Calculated properties

hexagonal SiP2O7 (space group P63/m), +2% biaxial strain parallel to (0001)
functional: DFT (LDA)
remark: doubtful
direction-averaged hole mass m_h (harmonic mean): 1.806 m₀

Cr2NiAu (space group P4/mmm), -1.2% uniaxial strain along [110]
functional: hybrid DFT (HSE06)
remark: doubtful
atomic volume: 15.3 A^3/atom